Relaxed structures from a DFT study of Zr(C2H5)Cl3 adsorbed on Al-terminated D023-ZrAl3(110)

They can include metastable forms and reference structures, such as a clean host or a free molecule. Learned potentials proposed many of the starting structures, and made any amorphous part.

A slab (Al66C2Cl3H5Zr19), relaxed in rev-vdW-DF2 with the first 48 atoms held:
95
Lattice="12.1265 0 0 -0.2084 12.1247 0 0 0 25" pbc="T T F"
Al 6.063 0 6
Al 0.993 1.01 6
Al 8.05 2.021 6
Al 2.979 3.031 6
Al 10.036 4.042 6
Al 4.966 5.052 6
Al -0.104 6.062 6
Al 6.952 7.073 6
Al 1.882 8.083 6
Al 8.938 9.094 6
Al 3.869 10.104 6
Al 10.925 11.114 6
Al 3.529 0.505 7.417
Zr 10.662 1.439 7.417
Zr 5.437 2.602 7.417
Al 0.444 3.537 7.417
Al 7.502 4.546 7.417
Zr 2.508 5.481 7.417
Zr 9.41 6.644 7.417
Al 4.416 7.579 7.417
Al 11.474 8.588 7.417
Zr 6.481 9.523 7.417
Zr 1.256 10.685 7.417
Al 8.389 11.62 7.417
Al 6.063 0 8.834
Al 0.993 1.01 8.834
Al 8.05 2.021 8.834
Al 2.979 3.031 8.834
Al 10.036 4.042 8.834
Al 4.966 5.052 8.834
Al -0.104 6.062 8.834
Al 6.952 7.073 8.834
Al 1.882 8.083 8.834
Al 8.938 9.094 8.834
Al 3.869 10.104 8.834
Al 10.925 11.114 8.834
Zr 3.451 0.581 10.25
Al 10.584 1.516 10.25
Al 5.515 2.525 10.25
Zr 0.522 3.46 10.25
Zr 7.423 4.623 10.25
Al 2.43 5.558 10.25
Al 9.488 6.567 10.25
Zr 4.495 7.502 10.25
Zr 11.396 8.665 10.25
Al 6.403 9.599 10.25
Al 1.334 10.608 10.25
Zr 8.467 11.543 10.25
Al 6.066 0.001 11.603
Al 8.048 2.018 11.589
Al 10.031 4.049 11.558
Al -0.1 6.064 11.581
Al 1.879 8.077 11.58
Al 3.862 10.107 11.563
Al 0.987 1.008 11.682
Al 2.972 3.019 11.697
Al 4.99 5.067 11.726
Al 6.956 7.082 11.682
Al 8.952 9.12 11.722
Al 10.9 11.1 11.721
Zr 10.634 1.465 13.037
Zr 2.509 5.482 13.044
Zr 9.433 6.647 13.036
Zr 6.454 9.549 13.042
Zr 1.254 10.662 13.036
Zr 5.45 2.585 13.105
Al 7.449 4.628 13.346
Al 3.445 0.553 13.365
Al 0.509 3.474 13.394
Al 4.501 7.479 13.439
Al 11.4 8.662 13.425
Al 8.402 11.607 13.43
Al 10.074 4.078 14.192
Al -0.083 6.07 14.233
Al 1.885 8.064 14.231
Al 3.837 10.063 14.197
Al 8.106 2.082 14.326
Al 5.805 12.076 14.364
Al 0.951 0.986 14.451
Al 2.937 3.055 14.548
Al 6.99 7.115 14.452
Al 8.936 9.134 14.544
Al 10.889 11.118 14.543
Al 4.967 5.03 14.67
Zr 5.555 2.552 16.092
Cl 7.968 2.661 16.738
Cl 5.684 0.107 16.757
C 5.401 4.956 16.802
H 4.352 6.883 16.775
Cl 3.163 2.561 16.906
H 6.41 5.401 16.857
H 3.335 5.521 17.285
C 4.35 5.942 17.349
H 5.446 4.143 17.583
H 4.552 6.197 18.401

A slab (Al66C2Cl3H5Zr19), relaxed in rev-vdW-DF2 with the first 48 atoms held:
95
Lattice="12.1265 0 0 -0.2084 12.1247 0 0 0 25" pbc="T T F"
Al 6.063 0 6
Al 0.993 1.01 6
Al 8.05 2.021 6
Al 2.979 3.031 6
Al 10.036 4.042 6
Al 4.966 5.052 6
Al -0.104 6.062 6
Al 6.952 7.073 6
Al 1.882 8.083 6
Al 8.938 9.094 6
Al 3.869 10.104 6
Al 10.925 11.114 6
Al 3.529 0.505 7.417
Zr 10.662 1.439 7.417
Zr 5.437 2.602 7.417
Al 0.444 3.537 7.417
Al 7.502 4.546 7.417
Zr 2.508 5.481 7.417
Zr 9.41 6.644 7.417
Al 4.416 7.579 7.417
Al 11.474 8.588 7.417
Zr 6.481 9.523 7.417
Zr 1.256 10.685 7.417
Al 8.389 11.62 7.417
Al 6.063 0 8.834
Al 0.993 1.01 8.834
Al 8.05 2.021 8.834
Al 2.979 3.031 8.834
Al 10.036 4.042 8.834
Al 4.966 5.052 8.834
Al -0.104 6.062 8.834
Al 6.952 7.073 8.834
Al 1.882 8.083 8.834
Al 8.938 9.094 8.834
Al 3.869 10.104 8.834
Al 10.925 11.114 8.834
Zr 3.451 0.581 10.25
Al 10.584 1.516 10.25
Al 5.515 2.525 10.25
Zr 0.522 3.46 10.25
Zr 7.423 4.623 10.25
Al 2.43 5.558 10.25
Al 9.488 6.567 10.25
Zr 4.495 7.502 10.25
Zr 11.396 8.665 10.25
Al 6.403 9.599 10.25
Al 1.334 10.608 10.25
Zr 8.467 11.543 10.25
Al 8.041 2.023 11.562
Al 10.04 4.04 11.584
Al 12.021 6.061 11.636
Al 1.879 8.089 11.561
Al 3.872 10.106 11.58
Al 5.851 12.12 11.58
Al 1.009 1.037 11.721
Al 2.955 3.021 11.719
Al 4.957 5.049 11.684
Al 6.94 7.055 11.71
Al 8.954 9.102 11.702
Al 10.929 11.12 11.675
Zr 10.638 1.459 13.033
Zr 5.434 2.58 13.036
Zr 2.48 5.511 13.045
Zr 6.476 9.525 13.048
Zr 1.276 10.686 13.035
Zr 9.425 6.618 13.099
Al 11.425 8.654 13.344
Al 3.454 0.576 13.421
Al 0.455 3.535 13.417
Al 7.413 4.601 13.371
Al 4.497 7.507 13.416
Al 8.459 11.545 13.406
Al 8.017 1.98 14.196
Al 1.923 8.115 14.19
Al 3.884 10.108 14.233
Al 5.85 12.108 14.232
Al 9.989 3.963 14.318
Al 10.954 11.147 14.441
Al 0.988 1.05 14.541
Al 2.939 3.029 14.533
Al 4.925 5.022 14.457
Al -0.066 6.126 14.464
Al 6.948 7.099 14.593
Al 8.918 9.103 14.552
Zr 9.645 6.468 16.072
H 1.834 5.333 16.566
C -0.075 6.394 16.661
H 0.401 7.392 16.69
Cl 9.754 4.062 16.755
Cl 9.681 8.875 16.847
Cl 7.219 6.508 16.895
H 0.477 4.313 17.088
C 0.908 5.323 17.16
H 11.286 6.473 17.487
H 1.187 5.5 18.212

A slab (Al66C2Cl3H5Zr19), relaxed in rev-vdW-DF2 with the first 48 atoms held:
95
Lattice="12.1265 0 0 -0.2084 12.1247 0 0 0 25" pbc="T T F"
Al 6.063 0 6
Al 0.993 1.01 6
Al 8.05 2.021 6
Al 2.979 3.031 6
Al 10.036 4.042 6
Al 4.966 5.052 6
Al -0.104 6.062 6
Al 6.952 7.073 6
Al 1.882 8.083 6
Al 8.938 9.094 6
Al 3.869 10.104 6
Al 10.925 11.114 6
Al 3.529 0.505 7.417
Zr 10.662 1.439 7.417
Zr 5.437 2.602 7.417
Al 0.444 3.537 7.417
Al 7.502 4.546 7.417
Zr 2.508 5.481 7.417
Zr 9.41 6.644 7.417
Al 4.416 7.579 7.417
Al 11.474 8.588 7.417
Zr 6.481 9.523 7.417
Zr 1.256 10.685 7.417
Al 8.389 11.62 7.417
Al 6.063 0 8.834
Al 0.993 1.01 8.834
Al 8.05 2.021 8.834
Al 2.979 3.031 8.834
Al 10.036 4.042 8.834
Al 4.966 5.052 8.834
Al -0.104 6.062 8.834
Al 6.952 7.073 8.834
Al 1.882 8.083 8.834
Al 8.938 9.094 8.834
Al 3.869 10.104 8.834
Al 10.925 11.114 8.834
Zr 3.451 0.581 10.25
Al 10.584 1.516 10.25
Al 5.515 2.525 10.25
Zr 0.522 3.46 10.25
Zr 7.423 4.623 10.25
Al 2.43 5.558 10.25
Al 9.488 6.567 10.25
Zr 4.495 7.502 10.25
Zr 11.396 8.665 10.25
Al 6.403 9.599 10.25
Al 1.334 10.608 10.25
Zr 8.467 11.543 10.25
Al 6.074 0.004 11.618
Al 8.054 2.028 11.561
Al 10.039 4.038 11.587
Al -0.105 6.056 11.584
Al 1.872 8.08 11.556
Al 3.864 10.096 11.604
Al 1.003 1.019 11.713
Al 2.982 3.03 11.689
Al 4.984 5.06 11.704
Al 6.94 7.063 11.717
Al 8.948 9.107 11.718
Al 10.924 11.104 11.693
Zr 5.456 2.596 13.039
Zr 9.426 6.625 13.04
Zr 6.462 9.536 13.042
Zr 1.264 10.671 13.04
Zr 10.69 1.425 13.068
Zr 2.517 5.458 13.053
Al 3.509 0.525 13.191
Al 7.448 4.609 13.404
Al 4.479 7.514 13.411
Al 11.41 8.638 13.408
Al 8.439 11.563 13.411
Al 0.546 3.425 13.468
Al 8.08 2.04 14.196
Al 10.059 4.032 14.238
Al -0.098 6.039 14.235
Al 1.863 8.049 14.186
Al 3.872 10.056 14.327
Al 5.883 12.113 14.373
Al 5.002 5.077 14.509
Al 6.953 7.072 14.526
Al 8.931 9.091 14.519
Al 10.893 11.076 14.477
Al 3.022 3.08 14.605
Al 0.968 0.944 14.725
Zr 3.459 0.527 15.998
Cl 5.936 0.415 16.728
Cl 3.224 10.238 16.734
C 1.119 0.653 16.912
H 11.121 11.721 16.937
Cl 3.438 2.864 16.996
H 0.41 10.636 17.031
H 0.602 1.615 17.088
C 0.014 11.612 17.349
H 1.934 0.722 17.674
H -0.104 11.588 18.445

A slab (Al66C2Cl3H5Zr19), relaxed in rev-vdW-DF2 with the first 48 atoms held:
95
Lattice="12.1265 0 0 -0.2084 12.1247 0 0 0 25" pbc="T T F"
Al 6.063 0 6
Al 0.993 1.01 6
Al 8.05 2.021 6
Al 2.979 3.031 6
Al 10.036 4.042 6
Al 4.966 5.052 6
Al -0.104 6.062 6
Al 6.952 7.073 6
Al 1.882 8.083 6
Al 8.938 9.094 6
Al 3.869 10.104 6
Al 10.925 11.114 6
Al 3.529 0.505 7.417
Zr 10.662 1.439 7.417
Zr 5.437 2.602 7.417
Al 0.444 3.537 7.417
Al 7.502 4.546 7.417
Zr 2.508 5.481 7.417
Zr 9.41 6.644 7.417
Al 4.416 7.579 7.417
Al 11.474 8.588 7.417
Zr 6.481 9.523 7.417
Zr 1.256 10.685 7.417
Al 8.389 11.62 7.417
Al 6.063 0 8.834
Al 0.993 1.01 8.834
Al 8.05 2.021 8.834
Al 2.979 3.031 8.834
Al 10.036 4.042 8.834
Al 4.966 5.052 8.834
Al -0.104 6.062 8.834
Al 6.952 7.073 8.834
Al 1.882 8.083 8.834
Al 8.938 9.094 8.834
Al 3.869 10.104 8.834
Al 10.925 11.114 8.834
Zr 3.451 0.581 10.25
Al 10.584 1.516 10.25
Al 5.515 2.525 10.25
Zr 0.522 3.46 10.25
Zr 7.423 4.623 10.25
Al 2.43 5.558 10.25
Al 9.488 6.567 10.25
Zr 4.495 7.502 10.25
Zr 11.396 8.665 10.25
Al 6.403 9.599 10.25
Al 1.334 10.608 10.25
Zr 8.467 11.543 10.25
Al 6.06 0.005 11.546
Al 8.054 2.024 11.58
Al 10.032 4.038 11.58
Al 12.014 6.065 11.56
Al 1.885 8.081 11.581
Al 3.867 10.1 11.637
Al 1.008 1.018 11.704
Al 2.984 3.037 11.677
Al 4.981 5.078 11.719
Al 6.927 7.062 11.722
Al 8.93 9.092 11.684
Al 10.915 11.096 11.712
Zr 5.458 2.607 13.033
Zr 2.484 5.5 13.031
Zr 9.406 6.624 13.037
Zr 6.456 9.552 13.043
Zr 10.66 1.442 13.051
Zr 1.276 10.659 13.102
Al 3.484 0.572 13.356
Al 0.514 3.462 13.41
Al 7.423 4.624 13.429
Al 4.427 7.577 13.404
Al 11.388 8.642 13.368
Al 8.475 11.547 13.426
Al 6.106 0.038 14.167
Al 8.064 2.027 14.231
Al 10.03 4.027 14.231
Al 11.989 6.021 14.193
Al 1.835 8.005 14.312
Al 3.007 3.065 14.445
Al 4.957 5.095 14.543
Al 6.904 7.082 14.546
Al 8.899 9.063 14.462
Al 3.924 10.161 14.471
Al 0.981 1.022 14.556
Al 10.927 11.142 14.597
Zr 1.503 10.509 16.072
Cl 1.575 8.079 16.731
C 3.93 10.313 16.664
H 5.848 11.362 16.676
H 4.463 9.347 16.75
H 4.656 0.324 16.88
Cl 1.784 0.763 16.872
Cl 11.206 10.557 16.899
C 4.847 11.455 17.131
H 3.164 10.182 17.477
H 5.001 11.424 18.223

A slab (Al66C2Cl3H5Zr19), relaxed in rev-vdW-DF2 with the first 48 atoms held:
95
Lattice="12.1265 0 0 -0.2084 12.1247 0 0 0 25" pbc="T T F"
Al 6.063 0 6
Al 0.993 1.01 6
Al 8.05 2.021 6
Al 2.979 3.031 6
Al 10.036 4.042 6
Al 4.966 5.052 6
Al -0.104 6.062 6
Al 6.952 7.073 6
Al 1.882 8.083 6
Al 8.938 9.094 6
Al 3.869 10.104 6
Al 10.925 11.114 6
Al 3.529 0.505 7.417
Zr 10.662 1.439 7.417
Zr 5.437 2.602 7.417
Al 0.444 3.537 7.417
Al 7.502 4.546 7.417
Zr 2.508 5.481 7.417
Zr 9.41 6.644 7.417
Al 4.416 7.579 7.417
Al 11.474 8.588 7.417
Zr 6.481 9.523 7.417
Zr 1.256 10.685 7.417
Al 8.389 11.62 7.417
Al 6.063 0 8.834
Al 0.993 1.01 8.834
Al 8.05 2.021 8.834
Al 2.979 3.031 8.834
Al 10.036 4.042 8.834
Al 4.966 5.052 8.834
Al -0.104 6.062 8.834
Al 6.952 7.073 8.834
Al 1.882 8.083 8.834
Al 8.938 9.094 8.834
Al 3.869 10.104 8.834
Al 10.925 11.114 8.834
Zr 3.451 0.581 10.25
Al 10.584 1.516 10.25
Al 5.515 2.525 10.25
Zr 0.522 3.46 10.25
Zr 7.423 4.623 10.25
Al 2.43 5.558 10.25
Al 9.488 6.567 10.25
Zr 4.495 7.502 10.25
Zr 11.396 8.665 10.25
Al 6.403 9.599 10.25
Al 1.334 10.608 10.25
Zr 8.467 11.543 10.25
Al 8.046 2.014 11.605
Al 10.051 4.045 11.617
Al -0.099 6.071 11.562
Al 1.885 8.079 11.586
Al 3.867 10.1 11.584
Al 5.845 12.122 11.554
Al 1.002 1.024 11.718
Al 2.974 3.015 11.707
Al 4.974 5.058 11.709
Al 6.953 7.07 11.692
Al 8.957 9.101 11.704
Al 10.912 11.105 11.718
Zr 10.644 1.453 13.041
Zr 5.445 2.587 13.039
Zr 9.428 6.637 13.041
Zr 1.271 10.668 13.04
Zr 2.538 5.466 13.07
Zr 6.488 9.502 13.051
Al 7.491 4.556 13.188
Al 3.46 0.56 13.408
Al 0.494 3.48 13.4
Al 11.419 8.652 13.406
Al 8.451 11.557 13.409
Al 4.518 7.472 13.468
Al -0.073 6.083 14.196
Al 1.903 8.077 14.236
Al 3.873 10.083 14.234
Al 5.833 12.09 14.183
Al 8.056 1.97 14.332
Al 10.068 4.03 14.376
Al 0.985 1.012 14.526
Al 2.939 2.997 14.503
Al 8.973 9.12 14.51
Al 10.925 11.117 14.526
Al 6.997 7.133 14.606
Al 4.965 4.99 14.702
Zr 7.434 4.597 15.996
Cl 7.399 2.154 16.695
Cl 9.915 4.44 16.729
H 3.245 5.768 16.788
H 4.644 3.654 16.927
C 5.128 4.645 16.897
Cl 7.428 6.904 17.017
C 4.163 5.735 17.395
H 4.625 6.732 17.354
H 5.923 4.563 17.685
H 3.857 5.544 18.437
